Simulation summary

As1 Cd1 Ge1 P1 (I212121, No. 24) by WC (remark: doubtful: it includes the strain energy of another functional's geometry) → mixing enthalpy with respect to I-42d CdGeP2 and I-42d CdGeAs2 5.931 meV atom⁻¹